{"compound": "methylated amorphous SiO2 (a model of SiOCH), with 2.8 Si-CH3 and 1.4 OH per nm²", "system": "reaction O-H* + CoCp2 → O-Co(C5H5)* + CpH (CoCp2 = bis(cyclopentadienyl)cobalt), 1.45 nm² cell", "method": "optB88-vdW//r²SCAN+rVV10", "remark": "r2SCAN+rVV10 missed its lab check on barriers; a spin crossing wasn't calculated; one patch of a glass that a learned potential made; the slab may have a lower form", "activation barrier relative to the adsorbed state [eV]": 1.12, "energy of the transition state with respect to the separated reactants [eV]": 0.29}
{"compound": "otherwise H-passivated Si(001)-(2×1) surface", "system": "gain peak (mostly the antisymmetric deformation of CH3 bonded to Ge) in the infrared difference spectrum (after less before, reacting groups only, field normal to the surface, 20 cm-1 line width) of the step SiH3CH3(g) → SiH3* + CH3* (at the two atoms of one dimer (bare Ge and bare Ge)), 2.4 nm² cell", "method": "r²SCAN+rVV10", "remark": "not checked against measurements; this method's intensities are noisy on Si and Ge, and weak ones by twofold or more; the product may have lower forms", "IR intensity gained per cell (single-line equivalent at equal height) [km/mol]": 1.7}
{"compound": "low-density amorphous structure of InGaZnO4 at 4.75 grams per cubic centimetre", "system": "O atom (neighbours Zn at 1.96 Å (which has 3 O), In at 2.09 Å (5 O), In at 2.12 Å (5 O); 3.19 Å from the defect) at interstitial H (charge -1; as H on metal; nearest metals Zn at 1.6 Å, Zn at 1.7 Å, Ga at 3.7 Å, In at 3.8 Å and Zn at 3.9 Å)", "method": "r2SCAN meta-GGA", "remark": "such values missed their lab check; a learned potential made the glass; usually not the lowest form at this charge; includes a lasting rearrangement of the glass", "electric quadrupole coupling constant C_Q of the O-17 nucleus [MHz]": 4.12, "quadrupolar asymmetry parameter ηQ": 0.65}
{"compound": "bare ruthenium(0001)", "system": "reaction RuO4 → RuO3* + O* at a full inhibitor layer of butylphosphonic acid (bound by BuPO3H2 → PC4H10O3* + ½ H2; 5.7 per nm²), less one molecule per cell,, 1.57 nm² cell", "method": "optB88-vdW//r²SCAN+rVV10", "remark": "not checked against measurements; other bonds change too; the reference layer relaxed to a lower form", "reaction energy to the adsorbed products, relative to the separated reactants [eV]": -4.03}